Calculated properties

crystal, symmetry, system, functional, result
(001) AgBa2O6Te surface, No. 87, "outermost layer half a layer of Ba, subsurface O", DFT (r2SCAN), outward relaxation of surface Ba atoms relative to the slab center -0.48 Å
half-Heusler TiCoSb, F-43m, "Sn on Sb's site, in the growth that favours it most", r²SCAN with HSE06 band edges, formation energy with the Fermi level at midgap -0.08 eV
Br4NaSb, No. 15, -, r²SCAN+rVV10, nearest-neighbour bond length d(Sb–Br) 2.59 Å; nearest-neighbour bond length d(Na–Br) 2.92 Å
Ir0.75Rh0.25Si, No. 62, substitutionally disordered alloy, DFT (r2SCAN), E_mix -6.0 meV/atom; interaction parameter of mixing Ω_mix -0.064 eV per shared site; theoretical density 11.75 g/cc; relative volume deviation from Vegard's law -0.1 %
(011) AsF7Pb surface, No. 2, "outermost layer PbF, subsurface F, from the bulk band edges", hybrid DFT (HSE06), electron affinity 2.91 eV
(101) BaGe2Mn2 surface, No. 139, "outermost layer half a layer of Ba, subsurface Mn", DFT (r2SCAN), surface energy per unit area 1.05 J/m²
(110) Mg3MoN4 surface, No. 31, "outermost layer Mg, subsurface N and Mg, from the bulk band edges", hybrid DFT (HSE06), electron affinity 1.06 eV
(111) In2OY6 surface, No. 225, "outermost layer half a layer of O, subsurface Y3In", DFT (r2SCAN), surface energy per unit area 0.89 J/m²